compound & symmetry & method & plasma frequency [eV] & rms Fermi velocity [×10⁵ m/s] & resistivity times mean free path [×10⁻¹⁶ Ω m²] & lowest plasma frequency [eV] & highest plasma frequency [eV] & resistivity times mean free path along best axis [×10⁻¹⁶ Ω m²] \\
\hline
PrAgAl$_2$ & R-3m & r2SCAN & 3.23 & 3.82 & 19.4 & 2.42 & 3.57 & 16.3 \\
Ga$_{2}$CuNi$_{4}$La & R$\bar{3}$m & r2SCAN & 4.29 & 4.79 & 13.5 & 3.55 & 4.61 & 11.8 \\